DFT results

- amorphous Ga-Zn-O with Ga:Zn = 2:1, O atom (bonded to 2 Ga at 1.78 to 1.79 Å), pristine, quenched model 4: LAK on r2SCAN geometries (remark: such values missed their lab check; a learned potential made the glass) ¹⁷O C_Q 4.15 MHz